compound & case & theory & remark & result \\
\hline
Si$_{0.5}$Ge$_{0.5}$(100)-(2×1) with the dangling bond of every dimer atom saturated by one H & C atom (in C6H18N3Zr; bonded to 3 H and N; one of 6 alike) of the adsorbed product of the step Si-H* + Zr(NMe2)4 → Si-Zr(NMe2)3* + HNMe2, surface coverage 0.82 nm⁻² & r2SCAN ΔSCF on r2SCAN+rVV10 geometries & its lab check passed, but had no case like this; one random arrangement of the alloy; the product may have lower forms & C 1s core ionization energy (relative to the vacuum level of the surface with no adsorbate, calibrated using one experimental peak) 290.89 eV \\
fcc Cu/fcc Ir (111) interface & lowest in energy among 3 small supercells, in bottom-up order, commensurate at 13:12 surface cells, at most 1.7% strain, 16° relative rotation of close-packed rows, roughly 50% of atoms randomly interchanged between the two interfacial monolayers & PBEsol & the same calculation in r2SCAN missed its lab check; the mixing is imposed, and needn't be stable & work of adhesion W$_{ad}$ of the Cu (lower)/Ir (upper) interface, including the energy of unmixing 3.22 J/m2 \\